crystal, symmetry, functional, volume [Å3/atom]
MgSO3·5H2O, Cm, r2SCAN+rVV10, 10.0